First-principles data

reaction acac* → CH3C(O)CHC(CH2)O* + H* on Al/Cu-terminated θ-CuAl2(101), acac: acetylacetonate by r²SCAN+rVV10//rev-vdW-DF2 (remark: the same calculation in rev-vdW-DF2 missed its lab check) => activation barrier relative to the adsorbed reactant 1.05 eV
β-Ga2O3 [C2/m], Ca on Ga's site next to Hf on Ga's site, charge +1, spin 1/2, on the Ga site with 6 O at a mean 2.00 Å and the Ga site with 6 O at a mean 2.00 Å, about C1 symmetry, nucleus: Hf with 6 O at 1.96 to 2.16 Å, part of the defect, 5.16 Å from the atom with the most spin by PBEsol on HSE06 geometries => net spin within the atom's Voronoi cell 0.000 electrons
reaction AlI3* → AlI2* + I* on Al-terminated γ-TiAl(110) precovered with 4.4 N(CH3)2 per nm², slab area 1.37 × 10⁻¹⁴ cm² per cell by r²SCAN+rVV10//rev-vdW-DF2 (remark: the same calculation in rev-vdW-DF2 missed its lab check on clean surfaces' barriers; the saddle has no imaginary mode on a rigid slab; the layer rearranges into a higher form than its reference, and a lower one may exist; any barrier to entering the layer is left out; the slab's lower magnetic state isn't used) => transition-state energy referenced to the vapour-phase reactant 0.12 eV
BCl3 adsorbed on GaAs(100)-(2×2), ending in As dimers with one H each, coverage 0.78 per nm², intact by rev-vdW-DF2//r²SCAN+rVV10 (remark: not checked against measurements) => E_ads (negative for stable adsorption) -0.62 eV
Al vacancy near the interface of SiO2 deposited on the polar faces of Al0.25Ga0.75N, 0.6 Å into the Al0.25Ga0.75N from interface 1, the metal face, (0001), of Al0.25Ga0.75N against SiO2, at a site bonded to 3 N + 1 O by HSE06 (remark: one site in one model) => net spin polarization N↑ − N↓ in charge state -1 2 μB, min. N-O distance across vacancy (charge state -1) 2.89 Å, maximum Hirshfeld spin moment on a single atom (N), charge state -1 0.76 μB
the reaction CCHCHO* → CHCHC* + O* on Pt(111) by RPBE//rev-vdW-DF2 (remark: not checked against measurements) => surface reaction energy ΔE, each adsorbate in its own cell 1.10 eV
c-In2O3, rhodium dopant on an indium site, 6-coordinate In site, mean In–O bond length 2.18 Å, spin-only moments 1 μB (charge +1) and 0 μB (charge 0) by r2SCAN (remark: such values missed their lab check) => reorganization energy in charge state +1, from the optimized geometry of charge state 0 0.55 eV, mean number of phonons emitted (Huang–Rhys factor) on relaxing in charge state +1 from the charge 0 geometry 10, effective phonon energy ħΩ in charge state +1, along the +1/0 configuration coordinate 46 meV, reorganization energy in charge state 0, from the optimized geometry of charge state +1 0.60 eV, mean number of phonons emitted (Huang–Rhys factor) on relaxing in charge state 0 from the charge +1 geometry 11, effective phonon energy ħΩ in charge state 0, along the +1/0 configuration coordinate 46 meV
a-InGaZnO4, reaction Zn-O + HCl → Zn-Cl + H-O of one molecule with one Zn-O bond, at a single typical bond 2.01 Å long, where the attacked zinc has 4 Zn–O bonds and the leaving oxygen has 2 O–Zn and 2 O–In bonds, the reacting one at 107°, 118° and 127° to the others by PBE0-D3(BJ) on r²SCAN+rVV10 geometries (remark: a learned potential made the glass) => theoretical supercell bandgap at the Γ point prior to insertion of the molecule 3.42 eV
a-GeS2, reaction S-S + CH3OH → S-OCH3 + H-S of one molecule with one S-S bond, mean from a sample of 3 typical bonds by r²SCAN+rVV10 (remark: this method missed its lab check on reaction energies; a learned potential made the glass) => energy of the product minus that of the free molecule plus the empty glass 0.71 eV
amorphous GeSe2, reaction Ge-Se + H2O → Ge-OH + H-Se of one molecule with one Ge-Se bond, at one 2.4 Å bond picked for a low product, with the attacked Ge bonded to 4 Se, and the leaving Se to 1 Se and 1 Ge at an angle of 108° to the bond by r²SCAN+rVV10 (remark: a learned potential made the glass; a higher saddle may lie on the way) => theoretical band gap Eg at Γ for the transition structure 0.83 eV
monoclinic HfO2, lanthanum dopant on a hafnium site complexed with a silicon dopant on a hafnium site, charge -1, atom: O with 1 Si at 1.67 Å, 1 Hf at 2.13 Å and 1 La at 2.38 Å, 1.7 Å from the defect by r2SCAN => ground-state partial charge on oxygen from Bader analysis -1.49 e, change in O Bader charge relative to the perfect crystal -0.20 e
Al8SbAs7 [F-43m], palladium in an interstitial position, ordered phase of the alloy by r²SCAN with HSE06 band edges (remark: a lower state may be missing) => most positive stable charge 1 e, lowest value of q among the stable charge states 0.00 e